Computed values

Calculations on a free-standing 1.24 nm thick (010) film of TiSi2 in Fddd (with a the shortest axis and c the longest, 18 atomic layers, both faces Si-terminated and cut 0.72 Å above the next Ti layer, with 4.9 H atoms/nm² adsorbed in an ordered layer on the top face) with r2SCAN yield a height of H above the film's highest atom of 0.72 Å, a shortest distance from adsorbed H to Si of 1.62 Å and a shortest distance from adsorbed H to Ti of 1.92 Å.
With harmonic transition-state theory on r2SCAN+rVV10//rev-vdW-DF2, we obtain for the reaction MoCp(CO)2(NO)* + O* → Mo(cyclo[CCHCHCHCH])(CO)2(NO)* + OH* on Mo(321) precovered with 10.8 O per nm² (1.67 nm² cell) (remark: the same calculation in rev-vdW-DF2 missed its lab check on clean surfaces' barriers; may be too fast, as any rise to the separated fragments isn't counted) a log10 of the forward rate constant in s⁻¹ (200 °C, per site at unit coverages) of -16.9, a log10 of the forward rate constant in s⁻¹ (300 °C, per site at unit coverages) of -11.7 and a log10 of the forward rate constant in s⁻¹ (400 °C, per site at unit coverages) of -8.0.